Computed values

Crystal; Space group; System; Functional; Calculated band gap [eV]
HfTi2Al; P4/mmm; -; r²SCAN; 0.00
NaMgCl3; R-3; -; DD-r²SCANH; 9.05
FeIrKO6Sr; I-4, tetragonal; -; r²SCAN+U; 0.36
Bi6La6Pd7; Cm, monoclinic; spin-unpolarized; r²SCAN; 0.00
Na2NiPdO4; P2/m; -; r²SCAN+U; 0.48
Ag7Br9; Imm2, orthorhombic; -; HSEsol; 0.00
CsMn2AsTe; I4mm; -; HSE06; 1.77
Cl4CrMn; Fdd2, orthorhombic; -; r²SCAN+U+rVV10; 1.43